Relaxed structures from a DFT study of interstitial H near the interface of HfSiO4 on Si(001)

They can include metastable forms and reference structures, such as a clean host or a free molecule. Learned potentials proposed many of the starting structures, and made any amorphous part.

A periodic cell (H5Hf19O88Si123, net moment 1 μB), relaxed in r2SCAN:
235
Lattice="10.8885 0 0 0 10.8885 0 -1.2979 0.0441 32.6726" pbc="T T T"
O 1.225 3.956 0.049
O 3.607 6.831 0.049
O 9.266 1.451 0.118
Si 4.839 5.786 0.423
Si 5.642 10.259 0.423
Si 0.262 5.234 0.455
Si 8.117 2.513 0.621
Si 7.453 8.67 0.609
Si 10.369 0.371 0.679
Si 2.299 2.899 0.732
Si 2.564 7.937 0.711
Si 9.34 4.196 1.725
Si 6.498 1.252 1.756
Si 6.471 6.891 1.777
Si 3.858 9.548 1.835
Si 3.864 4.164 1.892
Si 9.211 9.591 1.871
Si 1.062 1.433 2.036
Si 1.121 6.742 2.053
Si 5.217 2.707 3.145
Si 7.91 5.514 3.083
Si 2.492 0.02 3.223
Si 10.583 8.198 3.217
Si 7.879 0.047 3.273
Si 10.602 2.868 3.284
Si 5.147 8.173 3.268
Si 2.53 5.449 3.377
Si 6.588 4.112 4.496
Si 3.832 1.409 4.575
Si 9.248 1.449 4.598
Si 9.216 6.844 4.564
Si 1.107 9.55 4.569
Si 6.524 9.555 4.615
Si 1.104 4.126 4.682
Si 3.848 6.851 4.691
Si 10.641 0.062 5.918
Si 5.245 5.458 5.942
Si 5.176 0.051 5.96
Si 2.472 2.738 5.982
Si 7.908 2.799 5.953
Si 10.605 5.518 5.961
Si 2.454 8.223 5.987
Si 7.89 8.197 5.965
Si 1.103 1.387 7.341
Si 6.55 1.424 7.303
Si 3.851 4.124 7.303
Si 9.27 4.144 7.338
Si 1.083 6.866 7.326
Si 3.82 9.588 7.347
Si 9.278 9.584 7.284
Si 6.559 6.829 7.351
Si 7.918 0.054 8.646
Si 2.475 5.497 8.646
Si 2.465 0.05 8.718
Si -0.252 2.774 8.692
Si 5.207 2.78 8.669
Si 7.927 5.492 8.722
Si -0.259 8.241 8.669
Si 5.186 8.209 8.697
Si 3.86 1.433 10.033
Si 9.254 1.404 10.039
Si 1.14 4.145 10.033
Si 9.288 6.89 10.048
Si 6.576 9.587 10.038
Si 6.547 4.125 10.067
Si 3.801 6.849 10.052
Si 1.099 9.563 10.065
Si -0.27 0.045 11.389
Si 5.211 0.068 11.385
Si 7.887 2.74 11.42
Si 2.534 2.809 11.386
Si -0.212 5.536 11.369
Si 5.18 5.505 11.402
Si 2.453 8.207 11.437
Si 7.931 8.238 11.417
Si 1.166 1.403 12.651
Si 9.29 4.163 12.654
Si 6.526 6.889 12.745
Si 3.856 9.599 12.734
Si 6.52 1.389 12.838
Si 3.866 4.156 12.824
Si 1.102 6.854 12.837
Si 9.284 9.591 12.812
Si -0.158 2.826 13.888
Si 2.484 0.065 14.041
Si 7.903 5.481 13.988
Si 5.206 8.284 14.116
Si 5.176 2.764 14.226
Si 2.517 5.527 14.184
Si -0.273 8.224 14.199
Si 7.882 10.897 14.186
Si 9.386 1.492 15.215
Si 1.117 4.094 15.403
Si 9.11 6.863 15.439
Si 3.706 1.412 15.548
Si 6.622 4.169 15.478
Si 3.899 6.924 15.533
Si 1.204 9.602 15.478
Si 6.561 9.512 15.659
Si -0.095 0.281 16.595
Si 8.422 3.119 16.556
Si -0.439 5.358 16.552
Si 5.655 5.915 16.687
Si 4.952 10.791 16.822
Si 2.052 2.513 16.877
Si 7.339 7.577 16.881
Si 2.821 8.544 16.861
O 9.448 4.208 17.241
O 0.878 1.399 17.39
O 3.948 9.647 17.576
H 9.956 10.471 17.609
O 0.334 6.269 17.66
H 7.43 1.525 17.821
O 8.116 2.198 17.965
O 5.574 0.767 18.101
H 5.272 5.508 18.066
O 2.438 3.046 18.359
O 2.258 8.151 18.368
O 7.589 7.602 18.525
Hf 0.601 7.231 19.311
O 2.783 0.472 19.636
Si 5.758 1.039 19.681
O -0.317 0.478 19.85
O 9.849 8.631 19.767
Hf 1.613 2.044 19.899
Hf 3.17 9.491 19.909
O 7.334 0.91 19.989
Hf 9.018 1.919 19.99
O 9.815 5.993 20.004
O -0.116 3.304 20.14
O 5.175 2.458 20.158
O 4.296 5.06 20.314
O 1.849 6.182 20.348
O 1.222 9.138 20.341
O 8.368 3.761 20.372
Hf 8.215 7.371 20.371
Si -0.232 9.862 20.51
O 5.252 10.572 20.537
Si 9.768 4.5 20.694
O 3.999 7.757 20.76
Si 3.356 6.244 20.943
Si 4.28 3.566 20.961
O 2.765 3.086 21.081
O 7.46 9.077 21.349
O 7.042 6.245 21.621
Si 6.313 10.181 21.775
O 1.31 1.014 21.998
O 9.248 1.629 22.014
O 3.088 9.798 22.09
O -0.646 9.914 22.065
O 9.936 4.791 22.284
O 9.236 7.41 22.395
O 6.857 0.607 22.527
O 4.936 3.79 22.47
O 3.324 6.186 22.549
Si 2.605 0.321 22.762
O 5.582 9.221 22.847
O 3.814 1.324 22.977
Si 7.978 1.665 23.08
Si 9.595 6.062 23.24
Hf 3.872 8.01 23.182
Hf -0.197 0.366 23.346
O 7.399 3.138 23.292
Hf 6.496 5.003 23.274
Hf 7.27 7.921 23.268
O 5.612 6.867 23.781
O 8.161 5.932 24.049
O 1.902 7.956 23.959
Hf 4.51 2.7 24.206
O 1.812 10.89 24.163
O 8.848 0.96 24.288
O -0.078 6.142 24.271
O 7.756 9.118 24.684
O 5.782 1.4 24.92
Si 1.249 6.787 24.901
O -0.29 9.981 24.953
O 5.605 4.37 25.136
O 3.863 8.997 25.1
O 2.374 5.661 25.227
O 2.947 3.107 25.339
Hf 1.72 9.397 25.744
Hf 8.821 10.296 25.803
Si 2.476 4.386 26.217
O 0.929 7.656 26.226
Si 5.895 1.092 26.486
Si 4.492 9.201 26.588
O 4.993 10.71 26.815
O 7.401 0.651 26.913
O 9.796 1.144 26.927
O 1.023 4.272 26.948
O 5.643 8.15 27.029
O 5.55 2.459 27.248
Hf 5.678 4.394 27.199
O 1.145 10.575 27.231
O 3.559 4.606 27.432
O 8.956 9.149 27.395
O 3.152 9.105 27.483
O 7.598 4.676 27.714
Si 0.171 0.755 27.811
O 1.116 1.991 28.356
O 5.165 6.131 28.616
Si 5.778 7.638 28.59
Hf 8.369 1.082 28.674
Hf 0.573 4.069 28.794
O 9.54 3.18 28.875
Si 8.452 8.869 28.9
O 3.548 0.822 28.986
Si 8.624 4.578 28.967
O -0.945 5.587 29.045
O 7.363 7.657 28.973
O -0.625 0.307 29.183
Si 2.32 1.67 29.515
O 5.235 3.794 29.515
O 4.889 8.562 29.55
O 7.811 10.245 29.452
O 1.6 5.689 29.644
Hf 3.661 5.035 29.691
Hf 3.333 9.772 29.653
O 7.136 2.061 29.769
O -1.103 8.499 29.811
O 2.407 3.278 29.854
O 1.606 8.75 29.902
O 7.701 4.541 30.308
Si 6.525 3.393 30.418
Hf 0.17 7.008 30.394
O 1.601 0.626 30.541
Hf 0.187 10.088 30.724
O 3.862 10.265 31.537
O 3.975 5.385 31.57
O -0.957 6.101 31.714
H 6.583 8.312 31.912
O 6.104 3.192 31.954
O 0.404 8.425 32.043
O -1.02 10.811 32.034
H 1.693 2.237 32.303

A periodic cell (H5Hf19O88Si123, net moment 1 μB), relaxed in r2SCAN:
235
Lattice="10.8885 0 0 0 10.8885 0 -1.2979 0.0441 32.6726" pbc="T T T"
O 1.228 3.932 0.043
O 9.26 1.429 0.121
O 3.61 6.813 0.058
Si 0.269 5.213 0.443
Si 4.842 5.769 0.423
Si 5.646 10.242 0.429
Si 8.119 2.499 0.621
Si 7.452 8.646 0.6
Si 10.36 0.348 0.68
Si 2.301 2.877 0.727
Si 2.566 7.919 0.711
Si 9.35 4.173 1.718
Si 6.503 1.229 1.75
Si 6.474 6.867 1.772
Si 3.863 9.521 1.834
Si 3.867 4.142 1.884
Si 9.207 9.562 1.863
Si 1.062 1.409 2.026
Si 1.125 6.716 2.045
Si 5.217 2.679 3.129
Si 7.912 5.484 3.067
Si 10.581 8.166 3.201
Si 2.49 10.878 3.207
Si 7.878 0.017 3.263
Si 10.604 2.84 3.274
Si 5.149 8.144 3.26
Si 2.531 5.42 3.367
Si 3.837 1.373 4.548
Si 6.592 4.077 4.476
Si 9.218 6.808 4.542
Si 1.108 9.515 4.547
Si 9.252 1.414 4.583
Si 6.526 9.522 4.601
Si 1.108 4.092 4.666
Si 3.85 6.817 4.677
Si 5.173 0.015 5.937
Si 10.643 0.021 5.895
Si 2.478 2.694 5.949
Si 7.907 2.761 5.933
Si 5.248 5.417 5.919
Si 10.604 5.482 5.938
Si 7.893 8.157 5.94
Si 2.452 8.188 5.965
Si 1.117 1.342 7.305
Si 6.548 1.381 7.278
Si 3.854 4.074 7.267
Si 9.273 4.104 7.311
Si 1.082 6.826 7.299
Si 6.564 6.787 7.322
Si 3.821 9.549 7.321
Si 9.282 9.537 7.255
Si -0.236 2.728 8.646
Si 5.203 2.736 8.646
Si 2.476 5.443 8.601
Si -0.263 8.193 8.648
Si 7.916 10.89 8.611
Si 7.927 5.449 8.698
Si 5.188 8.164 8.662
Si 2.465 10.893 8.696
Si 3.86 1.385 10.012
Si 9.274 1.351 9.972
Si 1.142 4.101 9.995
Si 6.548 4.078 10.037
Si 3.809 6.784 9.995
Si 9.286 6.84 10.031
Si 1.1 9.509 10.037
Si 6.577 9.533 10.006
Si 5.223 0.019 11.357
Si 7.919 2.682 11.35
Si 2.529 2.772 11.362
Si -0.212 5.477 11.351
Si 5.178 5.46 11.374
Si 2.463 8.125 11.379
Si 7.918 8.18 11.406
Si -0.284 10.879 11.351
Si 1.123 1.381 12.602
Si 9.28 4.101 12.628
Si 6.516 6.824 12.748
Si 3.863 9.517 12.665
Si 6.576 1.338 12.774
Si 3.867 4.119 12.799
Si 1.112 6.792 12.804
Si 9.267 9.548 12.787
Si -0.215 2.745 13.912
Si 2.45 10.871 13.917
Si 7.886 5.392 14.007
Si 5.28 2.756 14.127
Si -0.28 8.166 14.148
Si 5.195 8.245 14.137
Si 2.517 5.474 14.193
Si 7.881 10.849 14.202
Si 4.017 1.112 15.164
Si 9.344 1.438 15.291
Si 1.048 4.069 15.376
Si 9.112 6.815 15.404
Si 1.188 9.566 15.389
Si 6.648 4.069 15.55
Si 3.887 6.872 15.556
Si 6.577 9.459 15.697
H 3.215 2.165 16.536
Si -0.068 0.217 16.593
Si -0.493 5.311 16.565
Si 5.655 5.852 16.702
Si 8.385 2.961 16.785
Si 2.752 8.53 16.826
Si 4.965 10.743 16.832
Si 7.361 7.512 16.874
Si 1.864 2.663 17.065
O 9.397 4.189 17.24
O 0.95 1.305 17.35
O 3.856 9.65 17.529
H 10.071 10.352 17.63
O 0.303 6.194 17.673
O 5.285 0.866 18.092
O 8.202 2.061 18.105
H 5.284 5.479 18.091
O 2.054 8.234 18.282
O 7.634 7.53 18.496
O 2.068 3.217 18.555
Hf 0.535 7.202 19.299
O 3.068 0.715 19.608
Si 4.705 1.048 19.59
O 9.868 8.598 19.785
O -0.369 0.499 19.873
Hf 3.15 9.463 19.898
Hf 8.77 1.767 19.986
O 9.761 5.913 20.029
Hf 1.423 2.143 20.121
O 4.085 7.769 20.129
O 5.009 2.494 20.216
O -0.225 3.271 20.25
O 7.429 0.432 20.304
O 4.252 5.075 20.261
O 1.871 6.293 20.343
O 1.224 9.272 20.326
Hf 8.2 7.326 20.377
O 8.226 3.68 20.469
Si -0.279 9.88 20.52
O 5.121 10.582 20.461
Si 9.616 4.43 20.762
Si 3.441 6.398 20.756
Si 4.183 3.656 21.035
O 2.652 3.198 21.203
O 7.538 9.028 21.268
Si 6.55 10.397 21.44
O 7.004 6.258 21.669
O 1.331 0.975 21.966
O 9.27 1.671 22.136
O 3.103 9.786 22.068
O -0.663 9.924 22.086
O 9.85 4.77 22.335
O 3.547 6.576 22.338
O 9.238 7.408 22.373
O 4.882 3.906 22.508
O 5.669 9.272 22.595
O 6.848 0.592 22.663
Si 2.622 0.308 22.77
O 3.803 1.353 22.956
Si 7.96 1.678 23.152
Hf 7.282 8.041 23.199
Hf 6.512 5.071 23.343
Si 9.596 6.085 23.255
Hf 4.069 8.208 23.323
Hf -0.239 0.397 23.357
O 7.279 3.122 23.405
O 5.677 6.99 23.896
O 2.03 8.007 24.04
O 8.187 5.957 24.091
Hf 4.575 2.691 24.205
O -0.009 6.208 24.201
O 1.812 10.904 24.155
O 8.844 0.996 24.379
O 7.77 9.165 24.679
Si 1.302 6.822 24.897
O 5.673 1.31 25.027
O -0.283 10.013 24.979
O 5.594 4.412 25.179
O 2.402 5.662 25.205
O 3.946 9.209 25.167
O 3.006 3.119 25.329
Hf 1.719 9.424 25.757
Hf 8.815 10.319 25.821
Si 2.508 4.391 26.204
O 0.938 7.669 26.23
Si 5.886 1.103 26.593
Si 4.513 9.265 26.689
O 7.417 0.684 26.948
O 1.049 4.267 26.93
O 9.808 1.171 26.962
O 5.642 8.167 27.066
O 5.036 10.73 27.08
Hf 5.692 4.432 27.218
O 5.59 2.502 27.307
O 1.172 10.609 27.253
O 3.565 4.622 27.444
O 8.951 9.166 27.42
O 3.143 9.096 27.522
O 7.613 4.715 27.733
Si 0.182 0.773 27.834
O 1.116 2.012 28.393
O 5.173 6.146 28.642
Si 5.785 7.652 28.625
Hf 8.387 1.097 28.7
Hf 0.585 4.091 28.778
O 9.553 3.207 28.891
Si 8.454 8.888 28.923
O 3.536 0.851 29.044
Si 8.634 4.602 28.983
O -0.934 5.612 29.049
O 7.366 7.674 29.012
O -0.611 0.31 29.204
O 5.238 3.812 29.545
O 7.823 10.264 29.488
Si 2.306 1.694 29.564
O 1.608 5.712 29.635
O 4.89 8.57 29.585
Hf 3.664 5.046 29.693
Hf 3.336 9.786 29.663
O 7.153 2.08 29.795
O -1.097 8.507 29.827
O 2.397 3.305 29.886
O 1.611 8.763 29.92
O 7.71 4.561 30.327
Si 6.534 3.411 30.433
Hf 0.172 7.013 30.39
O 1.584 0.65 30.589
Hf 0.194 10.09 30.736
O 3.985 5.382 31.577
O 3.856 10.268 31.554
O -0.949 6.09 31.712
H 6.58 8.287 31.904
O 6.11 3.202 31.97
O -1.032 10.785 32.043
O 0.406 8.415 32.054
H 1.708 2.214 32.311

A periodic cell (H5Hf19O88Si123, charge -1), relaxed in r2SCAN:
235
Lattice="10.8885 0 0 0 10.8885 0 -1.2979 0.0441 32.6726" pbc="T T T"
O 1.184 3.886 0.026
O 9.23 1.359 0.108
O 3.575 6.755 0.072
Si 0.243 5.182 0.425
Si 4.817 5.723 0.435
Si 5.622 10.189 0.406
Si 8.099 2.439 0.611
Si 7.413 8.575 0.587
Si 10.344 0.286 0.658
Si 2.252 2.826 0.713
Si 2.544 7.88 0.711
Si 6.472 1.169 1.735
Si 9.322 4.118 1.707
Si 6.441 6.809 1.783
Si 3.842 9.472 1.829
Si 9.177 9.494 1.836
Si 3.828 4.076 1.869
Si 1.023 1.352 2.02
Si 1.093 6.668 2.035
Si 5.165 2.601 3.118
Si 7.868 5.406 3.064
Si 10.529 8.093 3.19
Si 2.444 10.81 3.198
Si 7.839 10.828 3.242
Si 10.558 2.772 3.267
Si 5.106 8.078 3.259
Si 2.484 5.346 3.351
Si 3.784 1.297 4.55
Si 6.538 3.996 4.465
Si 9.169 6.73 4.539
Si 1.055 9.438 4.532
Si 9.202 1.335 4.567
Si 6.484 9.447 4.593
Si 1.062 4.018 4.658
Si 3.803 6.738 4.662
Si 7.845 2.667 5.919
Si 5.187 5.328 5.91
Si 10.548 5.392 5.932
Si 2.391 8.096 5.944
Si 7.834 8.07 5.938
Si 5.115 10.809 5.929
Si 10.583 10.822 5.884
Si 2.414 2.613 5.954
Si 1.044 1.248 7.303
Si 6.489 1.283 7.264
Si 3.795 3.989 7.27
Si 9.211 4.005 7.298
Si 1.028 6.734 7.287
Si 6.499 6.691 7.315
Si 3.753 9.444 7.306
Si 9.222 9.448 7.251
Si 5.132 2.619 8.63
Si 2.406 5.352 8.607
Si -0.325 8.09 8.631
Si 7.844 10.791 8.608
Si -0.324 2.619 8.651
Si 7.854 5.337 8.682
Si 5.106 8.052 8.656
Si 2.39 10.78 8.679
Si 9.179 1.247 10
Si 3.785 1.262 9.993
Si 6.478 3.95 10.018
Si 1.072 3.985 9.98
Si 3.734 6.683 10.022
Si 9.223 6.727 10
Si 1.021 9.406 10.031
Si 6.49 9.43 9.986
Si 2.446 2.629 11.339
Si -0.297 5.346 11.325
Si 7.836 8.061 11.35
Si 7.803 2.565 11.393
Si 5.096 5.29 11.362
Si 2.375 8.04 11.399
Si -0.367 10.764 11.358
Si 5.133 10.788 11.357
Si 1.058 1.249 12.613
Si 9.207 3.976 12.633
Si 6.468 6.663 12.666
Si 3.775 9.426 12.701
Si 6.44 1.214 12.824
Si 3.803 3.914 12.794
Si 1.024 6.656 12.77
Si 9.145 9.425 12.753
Si -0.291 2.617 13.92
Si 7.816 5.274 13.999
Si 5.133 8.028 14.025
Si 2.395 10.819 14.006
Si 2.433 5.283 14.109
Si -0.416 8.017 14.074
Si 7.764 10.713 14.202
Si 5.11 2.548 14.274
Si 9.244 1.306 15.293
Si 1.04 9.382 15.281
Si 1.032 3.905 15.378
Si 3.811 6.663 15.421
Si 9.047 6.681 15.408
Si 6.571 3.962 15.537
Si 3.675 1.152 15.61
Si 6.399 9.277 15.598
Si -0.159 0.035 16.543
Si -0.464 5.231 16.574
Si 2.738 8.405 16.551
Si 5.575 5.751 16.684
Si 4.448 10.057 16.675
Si 1.987 2.31 16.845
Si 8.349 2.915 16.763
Si 7.286 7.432 16.865
O 0.906 1.105 17.221
O 9.412 4.096 17.231
O 0.325 6.177 17.64
H 9.99 10.224 17.625
O 8.071 2.078 18.121
H 5.155 5.376 18.059
O 2.282 8.202 18.143
O 5.454 1.443 18.24
H 6.413 1.667 18.208
O 2.218 2.96 18.311
O 4.458 9.875 18.3
O 7.645 7.552 18.468
Hf 0.697 7.352 19.155
Si 4.83 1.29 19.718
O 10.004 8.701 19.727
O -0.256 0.639 19.819
O 3.211 0.919 19.76
Hf 3.393 9.639 19.935
Hf 8.902 1.887 19.976
O 9.848 6.044 19.978
Hf 1.553 2.27 20.076
O 1.382 9.45 20.117
O -0.105 3.418 20.167
Hf 8.317 7.442 20.336
O 7.595 0.554 20.353
O 8.348 3.79 20.424
O 4.315 5.282 20.385
O 1.895 6.441 20.354
Si -0.119 10.001 20.427
O 5.129 2.689 20.471
O 5.259 10.836 20.604
Si 9.731 4.567 20.704
O 4.112 7.942 20.674
Si 3.394 6.494 20.966
O 2.683 3.431 21.149
Si 4.235 3.851 21.145
O 7.631 9.137 21.243
Si 6.675 10.529 21.48
O 7.138 6.345 21.641
O 1.41 1.158 21.969
O -0.475 10.034 22.004
O 9.385 1.801 22.122
O 3.177 9.99 22.146
O 9.944 4.895 22.287
O 9.33 7.536 22.352
O 4.893 4.111 22.633
O 3.381 6.516 22.562
O 5.783 9.397 22.613
O 6.999 0.694 22.711
Si 2.698 0.512 22.798
O 3.846 1.591 22.979
Si 8.08 1.815 23.15
Si 9.682 6.203 23.216
Hf 7.351 8.151 23.16
Hf 4.088 8.298 23.192
Hf -0.143 0.509 23.309
Hf 6.614 5.197 23.319
O 7.38 3.251 23.383
O 5.728 7.075 23.785
O 2.058 8.152 24.028
O 8.283 6.078 24.075
O 1.874 0.214 24.182
O 0.072 6.296 24.177
Hf 4.638 2.852 24.276
O 8.97 1.138 24.377
O 7.855 9.254 24.664
Si 1.355 6.947 24.884
O -0.206 10.114 24.939
O 5.731 1.406 25.005
O 4.022 9.262 25.094
O 5.701 4.526 25.228
O 2.443 5.8 25.276
O 3.045 3.246 25.374
Hf 1.783 9.538 25.709
Hf 8.896 10.425 25.777
Si 2.536 4.511 26.241
O 0.966 7.803 26.204
Si 5.936 1.167 26.564
Si 4.583 9.302 26.614
O 7.479 0.79 26.923
O -1.016 1.242 26.974
O 1.078 4.349 26.964
O 5.675 8.172 27.022
O 5.135 10.753 27.029
Hf 5.736 4.485 27.24
O 5.58 2.551 27.292
O 1.225 10.646 27.279
O 9.006 9.279 27.399
O 3.595 4.711 27.487
O 3.215 9.164 27.466
Si 0.235 0.815 27.843
O 7.656 4.724 27.77
O 1.17 2.056 28.397
Si 5.832 7.7 28.59
Hf 8.435 1.135 28.686
O 5.236 6.19 28.674
Hf 0.622 4.117 28.801
O 9.595 3.225 28.936
Si 8.502 8.948 28.886
O 3.595 0.889 29.036
Si 8.666 4.611 29.023
O 7.418 7.73 28.958
O -0.911 5.631 29.071
O -0.565 0.35 29.211
O 4.942 8.63 29.544
O 7.863 10.306 29.482
Si 2.362 1.726 29.561
O 5.265 3.844 29.556
Hf 3.364 9.81 29.601
Hf 3.702 5.085 29.696
O 1.634 5.737 29.663
O 7.176 2.105 29.768
O -1.058 8.537 29.798
O 2.444 3.334 29.904
O 1.644 8.78 29.898
Si 6.553 3.416 30.437
O 7.737 4.565 30.366
Hf 0.178 7.024 30.39
O 1.635 0.665 30.566
Hf 0.241 10.104 30.716
O 3.851 10.24 31.529
O 4.002 5.377 31.596
O -0.945 6.083 31.712
H 6.531 8.196 31.894
O 6.107 3.161 31.961
O 0.424 8.407 32.039
O -1.012 10.759 32.03
H 1.647 2.158 32.295

A periodic cell (H5Hf19O88Si123, charge -1), relaxed in r2SCAN:
235
Lattice="10.8885 0 0 0 10.8885 0 -1.2979 0.0441 32.6726" pbc="T T T"
O 9.251 1.44 0.139
O 1.209 3.952 0.074
O 3.585 6.823 0.061
Si 4.822 5.785 0.449
Si 0.254 5.237 0.474
Si 5.631 10.259 0.463
Si 8.11 2.511 0.639
Si 7.433 8.662 0.646
Si 10.356 0.36 0.696
Si 2.554 7.937 0.736
Si 2.281 2.899 0.768
Si 9.326 4.194 1.747
Si 6.485 1.255 1.78
Si 6.447 6.885 1.813
Si 3.845 4.165 1.923
Si 3.844 9.541 1.868
Si 9.195 9.585 1.899
Si 1.042 1.424 2.061
Si 1.105 6.744 2.075
Si 7.886 5.5 3.11
Si 5.193 2.699 3.172
Si 10.558 8.187 3.245
Si 2.467 0.008 3.25
Si 7.858 0.041 3.299
Si 10.578 2.857 3.309
Si 5.122 8.162 3.304
Si 2.506 5.445 3.406
Si 6.562 4.099 4.526
Si 3.807 1.396 4.601
Si 9.222 1.44 4.63
Si 9.19 6.83 4.591
Si 1.081 9.538 4.598
Si 6.501 9.546 4.645
Si 1.079 4.114 4.708
Si 3.82 6.841 4.727
Si 10.612 0.046 5.945
Si 5.144 0.037 5.986
Si 2.443 2.721 6.006
Si 7.875 2.782 5.983
Si 5.215 5.441 5.969
Si 10.573 5.5 5.986
Si 2.421 8.21 6.016
Si 7.862 8.18 5.99
Si 6.514 1.406 7.334
Si 3.819 4.105 7.329
Si 9.248 9.564 7.311
Si 1.074 1.369 7.368
Si 9.236 4.127 7.367
Si 1.049 6.848 7.352
Si 6.528 6.811 7.378
Si 3.787 9.574 7.375
Si 2.429 0.029 8.744
Si 7.88 0.028 8.664
Si -0.289 2.749 8.71
Si 5.166 2.759 8.697
Si 2.439 5.476 8.662
Si 7.888 5.47 8.748
Si -0.297 8.214 8.694
Si 5.149 8.188 8.716
Si 1.099 4.125 10.047
Si 3.818 1.412 10.066
Si 9.213 1.376 10.055
Si 6.505 4.104 10.096
Si 3.765 6.825 10.069
Si 9.248 6.865 10.078
Si 1.062 9.534 10.087
Si 6.539 9.56 10.059
Si 5.178 0.042 11.399
Si 7.847 2.708 11.431
Si 2.478 2.79 11.4
Si -0.257 5.499 11.386
Si 5.136 5.486 11.424
Si 2.415 8.174 11.449
Si 7.882 8.206 11.438
Si -0.321 10.896 11.398
Si 1.095 1.383 12.649
Si 9.245 4.122 12.673
Si 3.821 9.569 12.737
Si 3.811 4.136 12.836
Si 1.062 6.816 12.847
Si 6.487 6.857 12.779
Si 9.234 9.555 12.833
Si 6.489 1.358 12.861
Si -0.24 2.764 13.912
Si 2.432 0.05 13.991
Si 7.861 5.431 14.001
Si 5.163 8.264 14.124
Si 5.134 2.745 14.213
Si 2.456 5.489 14.204
Si -0.324 8.172 14.195
Si 7.847 10.866 14.216
Si 9.323 1.455 15.299
Si 1.045 4.026 15.403
Si 1.152 9.597 15.413
Si 3.651 1.388 15.497
Si 6.571 4.127 15.495
Si 9.082 6.793 15.453
Si 3.854 6.9 15.529
Si 6.526 9.477 15.678
Si -0.109 0.232 16.611
Si 8.292 3.029 16.645
Si -0.521 5.239 16.575
Si 5.612 5.893 16.675
Si 2.022 2.465 16.85
Si 2.752 8.55 16.766
Si 4.903 10.793 16.77
Si 7.314 7.533 16.855
O 9.354 4.113 17.298
O 0.908 1.311 17.436
O 3.856 9.669 17.549
H 9.979 10.378 17.621
O 0.315 6.105 17.684
H 7.051 1.614 18.006
H 5.228 5.48 18.048
O 5.431 0.846 18.081
O 7.889 2.125 18.061
O 2.109 8.185 18.25
O 2.418 3.022 18.334
O 7.622 7.557 18.489
Hf 0.603 7.165 19.25
O 3.178 0.663 19.577
Si 4.796 1.019 19.573
O 9.941 8.572 19.743
O -0.316 0.475 19.821
Hf 3.212 9.413 19.778
Hf 1.542 2.105 19.885
Hf 8.899 1.755 19.994
O 9.815 5.909 19.989
O -0.107 3.269 20.124
O 4.159 7.745 20.102
O 5.114 2.464 20.2
O 4.333 5.062 20.242
O 7.536 0.445 20.257
O 1.94 6.268 20.321
Hf 8.251 7.317 20.321
O 1.301 9.271 20.284
O 8.348 3.657 20.399
O 5.233 10.556 20.424
Si -0.205 9.853 20.472
Si 9.736 4.419 20.689
Si 3.511 6.38 20.73
O 2.713 3.157 21.046
Si 4.246 3.627 20.981
O 7.629 9.03 21.236
Si 6.633 10.382 21.403
O 7.053 6.252 21.635
O 1.392 0.961 21.859
O 3.193 9.779 22.016
O -0.605 9.916 22.035
O 9.319 1.675 22.053
O 9.96 4.744 22.27
O 3.624 6.572 22.314
O 9.301 7.383 22.338
O 4.906 3.887 22.478
O 6.923 0.596 22.608
O 5.758 9.269 22.566
Si 2.678 0.307 22.674
O 3.84 1.37 22.905
Si 8.019 1.692 23.1
Si 9.663 6.051 23.2
Hf 7.358 8.032 23.163
Hf -0.153 0.394 23.29
O 7.352 3.138 23.336
Hf 6.545 5.077 23.304
Hf 4.127 8.226 23.274
O 5.749 6.997 23.869
O 8.254 5.906 24.035
O 2.088 8.006 23.997
O 1.865 10.902 24.068
Hf 4.576 2.701 24.182
O 0.05 6.192 24.16
O 8.928 1.018 24.31
O 7.853 9.172 24.634
Si 1.35 6.831 24.858
O -0.222 10.035 24.927
O 5.706 1.333 24.987
O 3.993 9.215 25.134
O 5.626 4.404 25.151
O 2.443 5.675 25.198
O 3.014 3.127 25.316
Hf 1.77 9.442 25.707
Hf 8.88 10.341 25.779
Si 2.533 4.403 26.199
O 0.97 7.695 26.176
Si 5.925 1.114 26.553
Si 4.542 9.277 26.666
O 7.462 0.701 26.897
O -1.04 1.188 26.935
O 1.076 4.29 26.93
O 5.666 8.173 27.046
O 5.075 10.743 27.044
Hf 5.715 4.436 27.203
O 1.219 10.654 27.18
O 5.623 2.505 27.281
O 3.597 4.626 27.432
O 8.998 9.184 27.381
O 3.169 9.115 27.492
O 7.635 4.719 27.727
Si 0.225 0.787 27.807
O 1.145 2.026 28.39
O 5.2 6.156 28.636
Si 5.815 7.662 28.605
Hf 8.424 1.108 28.666
Hf 0.611 4.109 28.779
O 9.579 3.209 28.877
Si 8.496 8.897 28.885
Si 8.656 4.603 28.98
O 7.403 7.687 28.971
O 3.549 0.855 29.055
O -0.914 5.613 29.055
O -0.571 0.302 29.167
O 7.857 10.273 29.441
O 5.262 3.819 29.537
Si 2.322 1.707 29.575
O 1.629 5.728 29.638
O 4.926 8.586 29.566
Hf 3.692 5.058 29.711
Hf 3.368 9.794 29.684
O 7.179 2.081 29.761
O -1.069 8.514 29.808
O 2.422 3.321 29.886
O 1.636 8.796 29.925
O 7.733 4.553 30.321
Si 6.557 3.402 30.426
Hf 0.189 7.026 30.421
O 1.586 0.686 30.606
Hf 0.204 10.115 30.749
O 3.977 5.399 31.593
O 3.861 10.267 31.57
O -0.939 6.104 31.727
H 6.554 8.303 31.946
O 6.123 3.188 31.956
O -1.041 10.81 32.039
O 0.41 8.44 32.058
H 1.688 2.243 32.345
